DFT results

With PBE+D3(BJ), we obtain for Sb2SSeI2 (Pmn2_1) (+5.4% shear strain between [100] and [001]) a me* of 0.33 m₀. Calculations on Na2Zn2O3 (P2_1/c) (-3.6% biaxial strain in the (100) plane) with DFT-r2SCAN yield a me* of 0.28 m₀. With LAK, we obtain for SrAl2ZrO6 (I-42m) a me* of 1.24 m₀. With DFT-PBEsol, we obtain for HfZr2TiO8 (Pm) (+1% uniaxial strain along [001]) a me* of 1.18 m₀. With DFT-PBEsol, we obtain for lithium potassium molybdate (KLiMoO4) (Cm) a me* of 2.62 m₀. Calculations on cubic cesium tin bromide with DFT-PBEsol yield a me* of 0.09 m₀. With PBE+D3(BJ), we obtain for CaZrO2I2 (P4mm) a me* of 0.79 m₀. With DFT-PBEsol, we obtain for Y2GeTiO6 (R32) (remark: doubtful) a me* of 2.66 m₀. Calculations on Na2CO3 (C2/m) with PW91 yield a me* of 0.62 m₀. With PBE+D3(BJ), we obtain for ordered Cd0.5Hg0.5Cl2 (P-4m2) a me* of 0.30 m₀. With LAK, we obtain for Hf2SnSiO8 (I-4m2) (+3% biaxial strain in the (001) plane, other dimensions held) a me* of 0.56 m₀. Calculations on Ag3CuCl2Br2 (R-3m) with r2SCAN+D3(BJ) yield a me* of 0.25 m₀.